Computed values

With RPBE + dilute-defect thermodynamics, we obtain for zirconium monosilicide (space group Cmcm, No. 63) (0.2 atomic percent excess silicon) (remark: the same calculation in r2SCAN missed its lab check on diffusion in compounds; a lower path may exist) an effective activation energy of Zr vacancy diffusion along the c axis at 300 °C (formation + migration) of 3.83 eV, a total effective activation energy Q<sub>c</sub> for diffusion parallel to the c axis by the Si antisite/vacancy defect pair at 300 °C, sum of formation and migration terms of 3.06 eV and an E<sub>a</sub>,eff for Zr_i-mediated diffusion along [001] at 300 °C (formation + migration) of 10.42 eV.